DFT results

r²SCAN+U run on Ba₂VO₃F (#59) finished: mean phonon frequency (Ba) = 111 cm-1, mean phonon frequency (V) = 294 cm-1, mean phonon frequency (O) = 370 cm-1, mean phonon frequency (F) = 177 cm-1
r²SCAN+rVV10 run on BaErAgSe₃ (#63) finished: mean phonon frequency (Ag) = 94 cm-1, mean phonon frequency (Ba) = 81 cm-1, mean phonon frequency (Er) = 94 cm-1, mean phonon frequency (Se) = 137 cm-1
r2SCAN run on Zn3Ti2O7 (Cmc21) finished: mean phonon frequency (Zn) = 165 cm-1, mean phonon frequency (Ti) = 290 cm-1, mean phonon frequency (O) = 428 cm-1
r²SCAN+rVV10 run on defect chalcopyrite CdGa₂Te₄ (#82) finished: mean phonon frequency (Cd) = 96 cm-1, mean phonon frequency (Ga) = 162 cm-1, mean phonon frequency (Te) = 107 cm-1
r2SCAN run on AgCr2Se4 (Fd-3m) finished: mean phonon frequency (Ag) = 100 cm-1, mean phonon frequency (Cr) = 200 cm-1, mean phonon frequency (Se) = 151 cm-1
r2SCAN run on Lu₂Cu(SO₄)₂(TeO₃)₂ (#2) finished: mean phonon frequency (Lu) = 128 cm-1, mean phonon frequency (Cu) = 208 cm-1, mean phonon frequency (Te) = 183 cm-1, mean phonon frequency (S) = 690 cm-1, mean phonon frequency (O) = 479 cm-1
r2SCAN run on K₂ZnGe₂O₆ (#20) finished: mean phonon frequency (K) = 114 cm-1, mean phonon frequency (Zn) = 187 cm-1, mean phonon frequency (Ge) = 294 cm-1, mean phonon frequency (O) = 445 cm-1
r²SCAN+U run on CuFeAlO₄ (#91) finished: mean phonon frequency = 379 cm-1, Debye temperature of the mean phonon frequency = 727 K, widest phonon gap = 21 cm-1, zero point energy = 70.5 meV/atom, isochoric specific heat at 298 K = 0.619 J/(g K)